Computed values

Compound; Case; Method; Remark; net Rh deposition per ALD cycle at 100 °C [atoms/nm²]
thermal ALD of Rh on Rh(111) from RhCp(CO)2, then H2O2; doses: 10 Pa for 2 s then 100 Pa for 10 s, with 5 s purges; a mean-field microkinetic model on r²SCAN+rVV10//rev-vdW-DF2 (worse than guessing on published processes); "this model missed its lab check; depends on steps whose barriers are unknown; the model has no sink for the precursor's carbon, so any that stays limits growth; the slab's lower magnetic state isn't used; no growth of Rh, with solid C favoured; that may be false, as this functional puts deposition too far uphill; a gap in growth may be false, as a full layer can jam in the model"; 0.015